Computed values

| Formula | Space group | Case | Theory | Remark | Result |
|---|---|---|---|---|---|
| amorphous InGaZnO4 surface at a coverage of 6.9 OH per nm² | - | surface Zn atom (bonded to 4 O; 2.6 Å below the adsorbate-free surface's top heavy atom) beside the adsorbed product of the step O-H* + O-ZrCl3* → (O)2ZrCl2* + HCl (earlier: ZrCl4 binds at O-H and loses Cl as HCl), at a coverage of 0.86/nm² | HSE06 ΔSCF on r2SCAN+rVV10 geometries | its lab check passed, but had no case like this; one small patch, and a learned potential made the glass; the surface is metastable, as it has a lower form; the product may have lower forms | ΔEB(Zn 2p3/2) relative to the substrate line 0.19 eV |
| decomposition of chemisorbed or physisorbed CH2N(CH)CH2CH2N to surface-bound CHN(CH)CH2CH2N and H on Co/Si-terminated CoSi2(110) | - | - | harmonic transition-state theory on optB88-vdW//rev-vdW-DF2 | the same calculation in rev-vdW-DF2 missed its lab check on barriers | log10 of the forward rate constant in s⁻¹ at 200 °C 8.5; log10 of the forward rate constant in s⁻¹ at 300 °C 9.4; log10 of the forward rate constant in s⁻¹ at 400 °C 10.1; log10 of the reverse rate constant in s⁻¹ at 300 °C, per site at unit coverages 7.9 |
| reaction Ir(CH2CHCHCH2)(Cp)* → Ir(cyclo[CCHCHCHCH])(CH2CHCHCH2)* + H* on Ir(100) | - | - | harmonic transition-state theory on optB88-vdW//rev-vdW-DF2 | the same calculation in rev-vdW-DF2 missed its lab check on barriers | log10 of the forward rate constant in s⁻¹ at 200 °C 7.4; log10 of the forward rate constant in s⁻¹ at 300 °C 8.4; log10 of the forward rate constant in s⁻¹ at 400 °C 9.1; log₁₀ of the surface reaction probability per collision from the gas phase at 300 °C 0.0 |
| Si dangling-bond site (neighbours: two C, one O) near the SiO2-on-3C-SiC(001) interface | - | 0.7 Å into the 3C-SiC from interface 1 | r2SCAN | one site in one model; the same calculation in HSE06 failed its lab check | effective correlation energy U_eff at charge state 0 1.52 eV |
| MgO | Fm-3m | Ga on Mg's site next to Sc on Mg's site, charge +1, spin 1/2, about C2v symmetry, nucleus: Mg with 6 O at 2.02 to 2.15 Å, 4.38 Å from the atom with the most spin, mean of 2 alike | HSE06 | this charge is never the stable one | magnesium-25 quadrupole coupling constant eQV_zz/h -5.63 MHz; quadrupolar asymmetry parameter ηQ 0.22; Voronoi spin population of the atom 0.009 electrons; s contribution to the site's PAW-sphere spin magnetisation 0.003 electrons; p-orbital spin population in the atom's PAW sphere 0.002 electrons; d-orbital spin population in the atom's PAW sphere 0.001 electrons |
| Mn diffusion along the coincidence interface of Cu(111) with bcc Ta(110) | - | coincidence lattice with 14:10 surface cells, θ = 10.2°, ε(Ta) = 3.1%, -2.7% | RPBE | the same calculation in r2SCAN missed its lab check; an idealized interface | migration energy of the Mn interstitial or interstitialcy along [-101] 1.07 eV; migration energy of the Mn interstitial or interstitialcy along [1-21] 1.07 eV |
| zinc-blende cadmium telluride | - | sodium–hydrogen defect pair (Na_{Cd}–H_{i}), charge 0, atom: Cd with 4 Te at 2.79 to 2.91 Å and 1 Na at 3.28 Å, 3.3 Å from the defect | r2SCAN | - | ground-state Bader charge of Cd 0.56 e; Cd Bader charge variation ΔQ with respect to the perfect lattice -0.05 e |
| wurtzite aluminum nitride | - | hafnium–oxygen defect pair (Hf_{Al}–O_{N}), charge +1, spin 1/2, about C1 symmetry, nucleus: Hf with 3 N at 1.99 to 2.10 Å and 1 O at 2.13 Å, part of the defect and with the most spin | DD-PBE0 on HSE06 geometries | hardly checked against measurements for such a metal; the orbital term is left out, and may be large; the isotropic part lacks core polarization | isotropic component of the ¹⁷⁷Hf hyperfine tensor 186 MHz; dipolar ¹⁷⁷Hf hyperfine coupling constant T (A∥ = a_iso + 2T) 26.7 MHz |
| edge Si-H bond cleavage of Si(OH)-H by NH2O⁻ in water, on a ten-atom Si cage terminated with H like a (100) face (silicon cluster model) | - | 3 additional explicit H₂O, etchant at 1 mol L⁻¹, associative reaction path | ωB97M-V/SMD//B3LYP-D4 | this method missed its lab check | electronic complexation energy (reactant complex minus separated reactants) -89.1 kJ/mol; Eel(TS1) − Eel(separated reactants) for Si–O bond formation with H transfer -52.2 kJ/mol; adduct-intermediate electronic energy measured from the reactants at infinite separation -88.4 kJ/mol; electronic energy of the second transition state relative to the separated reactants (Si-H breaks and 2 H transfers) -24.0 kJ/mol; relative electronic energy of the product complex (separated reactants set to zero) -133.1 kJ/mol |
| alpha-alumina | - | zinc substituting for aluminum, net spin moment: 1 μB for charge 0, 0 μB for charge -1 | DD-r2SCAN | such values missed their lab check | classical (Franck-Condon) emission energy for radiative electron capture at charge 0 6.57 eV; vertical absorption energy for exciting an electron from the defect at charge -1 to the conduction band 9.35 eV; vertical photoluminescence energy for hole capture at charge -1 0.80 eV; vertical photoionization energy for hole emission from charge state 0 3.58 eV |
| bare GaN(10-10) | - | adsorbed product of the step N2H4 → NHNH2* + H* (N2H4 dissociates at a bond to H), coverage 1.01 per nm² | r2SCAN on r2SCAN+rVV10 geometries | the product may have lower forms | ΔVL on adsorption with respect to the adsorbate-free substrate -0.71 eV |
| B+Y co-substituted AlN in the zinc blende structure (cation site fractions: B 8.33%, Y 8.33%) | - | no applied stress, one SQS realization with cell contents Al40B4Y4N48 | r2SCAN+rVV10 | - | Bader charge of Al (average) 2.48 e; Bader charge of Y (average) 1.94 e; Bader charge of B (average) 2.15 e; Bader charge of N (average) -2.41 e |
| zinc-blende SiGe | F-43m | phosphorus–antimony defect pair (P_{Ge}–Sb_{Si}), chemically ordered alloy, defect charge +1, spin state S = 1/2, approximate point group C3v | DD-PBE0 on HSE06 geometries | - | total spin population on the Ge atoms 0.31 electrons; total spin population on the P atoms 0.23 electrons; total spin population on the Sb atoms 0.20 electrons; total spin population on the Si atoms 0.26 electrons |
| monoclinic hafnium oxide | - | tin–tantalum defect pair (Sn_{Hf}–Ta_{Hf}), M_tot = 0 μ_B at q = +1, M_tot = 1 μ_B at q = 0, metastable state at q = 0 | HISS | one charge is never the lowest (negative U); the host also self-traps holes; such values missed their lab check | vertical photoluminescence energy for hole capture at charge 0 4.15 eV; vertical photoionization energy for hole emission from charge state +1 6.13 eV |
| HfAl2O5 with an amorphous structure | - | reaction Hf-O + NH3 → Hf-NH2 + H-O of one molecule with one Hf-O bond, one representative bond of length 2 Å between the attacked Hf (bound to 7 O) and the departing O (bound to 1 Al and 2 Hf, at 103° and 121° to the bond) | PBE0-D3(BJ) on r2SCAN+rVV10 geometries | barely checked against measurements; a learned potential made the glass; other bonds change too; probably about 0.2 eV too low, to judge by coupled cluster on molecules; the search is unsure in glasses with a metal; the attacked bond doesn't fully break | energy of the transition state with respect to the separated reactants (free molecule and glass) 2.28 eV; activation energy relative to the molecule's lowest-energy state next to the bond 1.67 eV |
| beta-gallium oxide | - | calcium–hydrogen defect pair (Ca_{Ga}–H_{i}), Ga site, CN = 6 (O), d_avg = 2.00 Å, M = 1 μB (q = +1), 0 μB (q = 0) | DD-r2SCAN + one-dimensional multiphonon theory with HSE06 coupling | the carrier changes its orbital on the way; the host also self-traps holes; from an extrapolated curve; near or past the s-wave limit, so it only shows fast capture; such values missed their lab check badly, and real capture can be far faster | direct NMP hole capture cross section, 300 K, charge state 0 5.3e-14 cm² |
| gaseous PdCp2⁻ | - | doublet, rearranged, anion of: bis(cyclopentadienyl)palladium | ωB97X-D3(BJ) | - | Hirshfeld charge on Pd 0.56 e; Hirshfeld ρs(Pd) 0.64 |
| bare Al(111) | - | ordered monolayer of the thiol C8H18S (R-SH → RS* + ½ H2, R = octyl), 4.15 molecules per nm², 2 per cell | r2SCAN+rVV10 on rev-vdW-DF2 geometries | not checked against measurements; a thicker slab binds a little more weakly | energy of reaction per attached molecule starting from the unfunctionalised substrate and the gas (negative if downhill) -1.72 eV |
| Ni-site Ge in amorphous Ni60Nb40 | - | unweighted average over sites | RPBE on r2SCAN geometries | not checked against measurements; a learned potential made the glass; only 2 sites gave a value | formation energy of the substitutional atom, bulk Ge and Ni references -0.23 eV |
| SiO2(101) (α-cristobalite, single SiOH: 4.9 nm⁻²) | - | N atom (in C10H26MoN3O; bonded to 2 C and Mo) of the adsorbed product of the step O-Mo(NtBu)2(NMe2)* + H2O → O-Mo(NtBu)(NHtBu)(NMe2)(OH)* (earlier: Mo(NtBu)2(NMe2)2 binds at O-H and loses NMe2 as HNMe2), at a coverage of 0.61/nm² | HSE06 ΔSCF on r2SCAN+rVV10 geometries | its lab check passed, but had no case like this; the product may have lower forms | N 1s core-level binding energy (CLBE, from the surface's pre-adsorption vacuum level, aligned to one measured peak) 404.28 eV |
| Ni(CO)3* → Ni(CO)2* + CO* on Al-terminated NiAl(100) | - | - | harmonic transition-state theory on optB88-vdW//rev-vdW-DF2 | the same calculation in rev-vdW-DF2 missed its lab check on barriers | log10 of the forward rate constant in s⁻¹ at 200 °C 12.4; log10 of the forward rate constant in s⁻¹ at 300 °C 12.4; log10 of the forward rate constant in s⁻¹ at 400 °C 12.5; log10 of the reverse rate constant in s⁻¹ at 300 °C, per site at unit coverages 1.1 |
| H loss from HCN* to give CN* and H* on the Si-terminated (210) facet of HfSi (axis convention b < c < a) | - | - | RPBE//rev-vdW-DF2 | - | activation energy (Ea) relative to the adsorbed reactant state 0.73 eV; TS energy vs. gas-phase reactant -0.23 eV |
| N on O's site near the interface of amorphous SiO2 on amorphous InGaZnO4 | - | 1.3 Å into the amorphous InGaZnO4 from interface 1 | HSE06 | one site in one model; a metastable level; the glass itself may hold the carrier; includes a wider rearrangement of the stack; a lower state of another sort isn't counted; an unsure charge correction; this method missed its lab check | (+5/+4) charge transition level above the VBM of amorphous InGaZnO4 2.00 eV |
| amorphous In-Ga mixed oxide with a molar In-to-Ga ratio of 3:1 | - | In atom (with a share of the trapped electrons; neighbours O at 2.12, 2.15, 2.19 and 2.23 Å; nearest metal In at 2.91 Å; 5.06 Å from the defect) at an O vacancy holding one H (charge -1; as H on metal; the missing O was bonded to 3 In and 1 Ga; nearest metals In at 1.9 Å, In at 2.0 Å, Ga at 2.1 Å, In at 2.7 Å and Ga at 3.7 Å) | HSE06 ΔSCF on r2SCAN geometries | not checked against measurements; a learned potential made the glass; it may ionize in a larger cell; metals trap two of the electrons, and in HSE06 such forms are almost never as stable as charge +1; without the cell's charged background, about 0.2 eV higher per unit of positive charge | In 3d core-level binding energy shift relative to the In average in the defect-free film -0.28 eV |
| CHNC* dissociation into CH* + CN* on ScSi(010) with a mixed Sc/Si termination (c < a < b) | - | - | harmonic transition-state theory on rev-vdW-DF2 | this method missed its lab check on barriers | log10 of the forward rate constant in s⁻¹ at 200 °C 4.2; log10 of the forward rate constant in s⁻¹ at 300 °C 5.8; log10 of the forward rate constant in s⁻¹ at 400 °C 6.9; log10 of the reverse rate constant in s⁻¹ at 300 °C, per site at unit coverages -4.4 |
| Ni-Al compound Ni2Al3 | P-3m1 | antimony diffusing by the vacancy mechanism, replacing aluminum, with an aluminum-site vacancy as its partner | r2SCAN | in the lowest pair an atom of Ni has filled the Al vacancy and left its own site empty | net atomic charge of Sb from Bader analysis, lowest-energy state -0.32 e; Sb magnetic moment in the lowest-energy configuration 0 μB; relaxation volume in the lowest-energy state -2.3 Å^3; shortest Sb–Ni interatomic distance in the most stable configuration 2.54 Å; shortest Sb–Al interatomic distance in the most stable configuration 2.84 Å |
| tungsten | Pm-3n | diffusion of interstitial iridium | optB86b-vdW on r2SCAN geometries | not checked against measurements; activation energies built on it missed their lab check | migration barrier in all three dimensions 0.47 eV |
| substitutional Nb on the Si site 3.5 Å below the Ni-terminated δ-Ni2Si(100) surface | - | b < a < c setting | BEEF-vdW on rescaled rev-vdW-DF2 geometries | the same calculation in rev-vdW-DF2 missed its lab check on pure metals; the clean slab may be magnetic; metastable, as a structure with a displaced host atom lies lower | substitution energy of Nb for Si relative to bulk Nb and bulk Si 1.85 eV |
| amorphous In-Ga-Zn-O (In:Ga:Zn = 2:1:2) | - | In atom (with a share of the trapped electrons; neighbours O at 2.10, 2.13, 2.21 and 2.36 Å; nearest metal In at 2.86 Å; 2.94 Å from the defect) at interstitial H (charge -1; as a hydroxyl; nearest metals In at 2.6 Å, Zn at 2.6 Å, Zn at 2.6 Å, In at 2.7 Å and In at 2.8 Å) | HSE06 on r2SCAN geometries | such values missed their lab check, which had only other elements; a learned potential made the glass; it may ionize in a larger cell; metals trap two of the electrons, and in HSE06 such forms are almost never as stable as charge +1 | C_Q(¹¹⁵In) 182 MHz; ηQ 0.12 |
| bare Pd(111) slab | - | surface Pd atom (bonded to 9 Pd, and to N of the adsorbate; 0.1 Å above the adsorbate-free surface's top heavy atom; one of 2 alike) beside intact adsorbed SiMe2(NMe2)2, at a coverage of 0.95/nm² | RPBE ΔSCF on r2SCAN+rVV10 geometries | its lab check passed, but had no case like this | Pd 3d5/2 BE (vs. EF, one-point calibration to experiment) 335.08 eV; ΔEB(Pd 3d5/2) relative to the substrate line -0.01 eV |
| dissociation step Al(CH3)3(ad) → Al(CH3)2(ad) + CH3(ad) on Al/Co-terminated CoAl(110) precovered with 17.6 × 10¹⁴ Co atoms/cm² | - | simulation cell of 0.91 nm² in the surface plane | RPBE//rev-vdW-DF2 | may include the slab's own magnetism; no saddle, as the path falls straight to the products; a reactant or product has no intact minimum; DFT didn't follow the whole path; further bonds break past the saddle | barrier along the proposed path, relative to the gas-phase reactant 0.81 eV |
| copper | Fm-3m | (100) cleavage with N occupying interstitial sites on the fracture plane, N areal density 3.92 nm⁻², i.e. 1 per 4 in-plane primitive cells, uncharged cell, interlayer spacing 1.79 Å at the cut | r2SCAN+rVV10 on r2SCAN geometries | not checked against measurements | relaxed ΔW_sep per N atom (bulk-to-surface E_seg, negative if embrittling) -1.69 eV; relative change in relaxed W_sep vs. the pure crystal -26.0 %; relaxed work of separation W_sep (both surfaces combined) 3.01 J/m^2 |